Computed values

Task: estimate the BLYP result for ordered Mg₀.₅Cd₀.₂₅Zn₀.₂₅O (space group P4mm) (-1.5% biaxial strain in the (001) plane) (remark: doubtful: it relaxed to a cell whose proportions differ from the given one's by over 8%).
Answer: calculated lowest direct bandgap 1.232 eV

Task: estimate the GW (G₀W₀@r²SCAN) result for K2LiYI6 (space group R3).
Answer: calculated lowest direct bandgap 5.662 eV

Task: estimate the r²SCANh result for GeLi₂MgTe₄ (space group I4̄) (+1% biaxial strain in the (001) plane).
Answer: calculated lowest direct bandgap 2.181 eV

Q: What does DD-PBE0 give for Au2In2SeS3 (space group Cm)?
A: The calculated lowest direct bandgap is 3.242 eV.